Computed values

Q: What does rev-vdW-DF2 give for COOH adsorbed on the Mo(110) surface precovered with 7.1 × 10^14 CO/cm² (lateral cell area: 1.12 nm²)?
A: The net Bader charge of the adsorbate is -0.64 e, the change in work function due to adsorption is -0.24 eV and the highest harmonic wavenumber of the adsorbate is 3294 cm^-1.

Q: What does rev-vdW-DF2 give for HCl adsorbed on Si-terminated CoSi2(111) precovered with 9.0 Cl per nm² (1.12 nm² cell) (remark: the surface itself rearranges; may include a further rebuilding of the surface)?
A: The net Bader charge of the adsorbate is -0.01 e, the change in work function due to adsorption is 0.34 eV and the highest harmonic wavenumber of the adsorbate is 2801 cm^-1.

Q: What does rev-vdW-DF2 give for cyclo[C(CH3)CH(O)CHCCH] adsorbed on Ir(100)?
A: The net Bader charge of the adsorbate is -0.76 e, the adsorbate-induced work function change, one adsorbate per 1.19 nm² is -0.87 eV and the highest harmonic wavenumber of the adsorbate is 3062 cm^-1.

Task: estimate the rev-vdW-DF2 result for CuI adsorbed on Al-terminated θ-CuAl2(001) precovered with 19.2 H per nm² (1.46 nm² cell).
Answer: net Bader charge of the adsorbate -0.41 e, change in work function due to adsorption -0.35 eV and highest harmonic wavenumber of the adsorbate 166 cm^-1

Q: What does rev-vdW-DF2 give for RhH(PF3)4 on O/Rh(111) at an O precoverage of 7.6 atoms/nm² (lateral cell area: 1.57 nm²) (remark: an adsorbed state may be short-lived; it may split as it lands; the layer has a lower arrangement that the search missed; the search may have missed a lower arrangement of the layer)?
A: The net Bader charge of the adsorbate is -0.02 e, the change in work function due to adsorption is -0.10 eV and the highest harmonic wavenumber of the adsorbate is 2015 cm^-1.

Task: estimate the rev-vdW-DF2 result for CHNH2 adsorbed on Al/Cu-terminated η2-CuAl(001) (axes b < c < a).
Answer: net Bader charge of the adsorbate -1.44 e, adsorbate-induced work function change, one adsorbate per 1.23 nm² -0.39 eV and highest harmonic wavenumber of the adsorbate 3331 cm^-1